cubic KRbAgAlF6 [F-43m] by r2SCAN+D3(BJ) (remark: doubtful) → hole mass (harmonic mean over directions) 6.047 m_e
trigonal TiSiC2 [P3m1] by PBE (remark: doubtful) → hole mass (harmonic mean over directions) 1.660 m_e
monoclinic magnesium zinc cadmium oxide (Mg8ZnCdO10) [C2/m] by revPBE → hole mass (harmonic mean over directions) 2.027 m_e
K3B2TaNb2O12 [Amm2] by PBE (remark: doubtful) → hole mass (harmonic mean over directions) 3.032 m_e
cubic SrF2 [Fm-3m] by vdW-DF → hole mass (harmonic mean over directions) 2.381 m_e
In3AlGaP5 [Cm] by revPBE → hole mass (harmonic mean over directions) 0.422 m_e
monoclinic SnSiS2Se2 [C2] by PBEsol → hole mass (harmonic mean over directions) 0.627 m_e, highest zone-centre vibration of the computed cell 539.2 cm⁻¹
SnGe2N4 [P21/m] by r2SCAN (remark: doubtful) → hole mass (harmonic mean over directions) 5.804 m_e
Na3Ag2Cl5 [C2/m] by PBE (remark: doubtful) → hole mass (harmonic mean over directions) 2.467 m_e
monoclinic W2MoS3Se3 [Cm] by vdW-DF-cx → hole mass (harmonic mean over directions) 0.763 m_e
monoclinic TiGe2O6 [C2] by LAK (remark: doubtful) → hole mass (harmonic mean over directions) 4.591 m_e
monoclinic PbSi5C6 [Cm] by LDA → hole mass (harmonic mean over directions) 0.641 m_e
SnSSe [Cm] by LDA → hole mass (harmonic mean over directions) 0.655 m_e
tetragonal gallium aluminum phosphide (GaAl4P5) [I-4] by PBE → hole mass (harmonic mean over directions) 0.326 m_e
BiSb3SSe5 [Cm] by PBE+D3 (remark: doubtful: the gap is so narrow that the bands may be inverted) → hole mass (harmonic mean over directions) 0.312 m_e
Al2PAs [R3m] by PBE+D3(BJ) → hole mass (harmonic mean over directions) 0.275 m_e